Calculations on a substitutional lead impurity at the nickel site in V3Ni in Pm-3n (sublattice concentration 1/8) with HSE12s yield an electronic DOS in a window of about ±0.4 eV centered on the Fermi energy of 0.804 states/eV per atom. With r2SCAN meta-GGA, we obtain for Co4Pd2PtMn2 in C2/m a magnetic moment of 1.8 μB/atom. With r2SCAN meta-GGA, we obtain for a substitutional arsenic impurity at the oxygen site in Ba2YbReO6 in Fm-3m (sublattice concentration 1/24) an average distance from the dopant site to its nearest neighbor of 2.248 Å and a ΔV_atom/V_atom of 4.382 %. Calculations on Sc4Pd2AgIn in C2/m with r2SCAN meta-GGA yield an electronic DOS in a window of about ±0.4 eV centered on the Fermi energy of 0.687 states/eV per atom.